Computed values

tetragonal Sc₂CN (P4/mmm, No. 123) by DFT-PBE → lattice constant a 3.251 Å, lattice constant c 4.591 Å, density 3.967 g/cm³, mean distance to the nearest neighbour 2.295 Å, shortest distance between two atoms 2.295 Å